HSE06 gives K2Pb2S3 (C2/c) a calculated band gap E_g of 2.45 eV.

HSE06 predicts that NaPF6 (Cmc21) has a calculated band gap E_g of 9.93 eV.

r2SCAN+U predicts that Mn2Fe2O5 (Cmcm) has a calculated band gap E_g of 0.99 eV.

HSE06 predicts that Co2IrAs3S3 (P21) has a calculated band gap E_g of 1.51 eV.

r²SCAN gives TlCo2SbO6 (Cmcm) a calculated band gap E_g of 1.90 eV.

r2SCAN+D4 gives I2O5 (P21) a calculated band gap E_g of 2.92 eV.

r²SCAN predicts that Be2MoN3 (P63/mmc) has a calculated band gap E_g of 0.00 eV.

HSE06 predicts that NaNbN2 (R-3m) has a calculated band gap E_g of 1.91 eV.

DD-r2SCANH with spin-orbit coupling predicts that CaIn2P2 (P63/mmc) has a calculated band gap E_g of 1.26 eV.

DD-r2SCANH with spin-orbit coupling predicts that ordered LiAlSe0.5S1.5 (Pc) has a calculated band gap E_g of 5.97 eV.

r2SCAN+rVV10 gives RbInSn2Se6 (Cmcm) a calculated band gap E_g of 1.20 eV.

HSE06 predicts that LiAlTe2 (I-42d) has a calculated band gap E_g of 3.08 eV.

PBE gives La2NiMnO6 (I4/m) a calculated band gap E_g of 0.60 eV. Experiment gives La2NiMnO6 (phase not stated) a band gap of 1.08 eV (direct).

r2SCAN+rVV10 gives Ga4B9N9S4 (R-3m) a calculated band gap E_g of 1.89 eV.

HSE06 gives ordered K0.5Li0.5MgH3 (C2/m) a calculated band gap E_g of 4.50 eV.

PBE predicts that Fe2Ga (I4/mcm) has a calculated band gap E_g of 0.00 eV.

GW (G0W0 from r2SCAN) gives AcSCl (Pnma) (start: r²SCAN) a calculated band gap E_g of 4.86 eV.

HSE06 predicts that C3NBr (P21/m) has a calculated band gap E_g of 4.66 eV.

r²SCAN gives U5CN3 (P3m1) a calculated band gap E_g of 0.00 eV.

r²SCAN gives ordered Rb0.6Na0.4YO2 (P-1) a calculated band gap E_g of 4.35 eV.

GW (G0W0 from r2SCAN) gives InRh(BO3)2 (R-3) (start: r²SCAN) a calculated band gap E_g of 4.24 eV.

HSE06 predicts that Li5Mg3MoO8F (R3) has a calculated band gap E_g of 3.92 eV.

PBE gives LaNi4Sn2 (I4/mcm) a calculated band gap E_g of 0.00 eV.

r²SCAN predicts that Th2BeSiC (R3m) (spin-unpolarized) has a calculated band gap E_g of 0.00 eV.